| formula | space group | system | theory | ⟨q_Bader⟩ over 3 Ge atoms at 3.2 Å from the defect centre [e] | ⟨q_Bader⟩ over 3 Ge atoms at 3.3 Å from the defect centre [e] | ⟨q_Bader⟩ over 6 Ge atoms at 4.2 Å from the defect centre [e] | ⟨q_Bader⟩ over 6 Ge atoms at 5.1 Å from the defect centre [e] |
|---|---|---|---|---|---|---|---|
| diamond-cubic Ge | Fd-3m | Sb on Ge's site next to Sn on Ge's site, at the measured lattice, charge +1 | r2SCAN | -0.09 | 0.00 | 0.01 | 0.01 |